Calculated properties

GGA-PBE gives ordered Al0.5Ga0.5N (Pmn21) (2:2 superlattice) a Ga–neighbour distance averaged over the 4 closest atoms of 1.968 Å. GGA-PBE predicts that ordered Al0.5Ga0.5P0.5Sb0.5 (Pm) (2:2 superlattice) has a Ga–neighbour distance averaged over the 4 closest atoms of 2.548 Å and an Al–neighbour distance averaged over the 4 closest atoms of 2.545 Å. GGA-PBE predicts that ordered Al0.5Ga0.5P0.25As0.5Sb0.25 (Cm) (2:2 superlattice) has a Ga–neighbour distance averaged over the 4 closest atoms of 2.519 Å and an Al–neighbour distance averaged over the 4 closest atoms of 2.513 Å. GGA-PBEsol gives AsGa6P5 (Cm) a Ga–neighbour distance averaged over the 4 closest atoms of 2.370 Å. GGA-PBEsol predicts that Al2GaO6Sc (Cm) (2:2 superlattice) has a Ga–neighbour distance averaged over the 4 closest atoms of 1.895 Å and a Sc–neighbour distance averaged over the 4 closest atoms of 2.028 Å. r²SCAN gives ordered In0.5Ga0.5P0.5As0.5 (Pmm2) (1:1 superlattice) a Ga–neighbour distance averaged over the 4 closest atoms of 2.437 Å. GGA-PBEsol predicts that AlGaO3 (Cm) has a Ga–neighbour distance averaged over the 4 closest atoms of 1.899 Å. GGA-PBEsol gives GaInN3Sc (Pc) (2:2 superlattice) a Ga–neighbour distance averaged over the 4 closest atoms of 1.983 Å and a Sc–neighbour distance averaged over the 4 closest atoms of 2.100 Å.